| Compound | Symmetry | Case | measured | Method | Remark | Theoretical energy gap [eV] |
|---|---|---|---|---|---|---|
| SrCu2NiF8 | P2/m | - | - | HISS | not the ground state; doubtful | 5.02 |
| In2B2PAs3 | Cm, No. 8 | -1.5% biaxial strain in the (010) plane | - | PBEsol | - | 0.00 |
| neon (Ne) | Im-3m, No. 229 | - | Ne (solid, Fm-3m): band gap = 21.5 eV (4.2 K, exciton absorption series limit) | evGW0@r²SCAN | - | 20.55 |
| La2S2Se | R-3m, No. 166 | - | - | HSE06+D3(BJ) | - | 3.32 |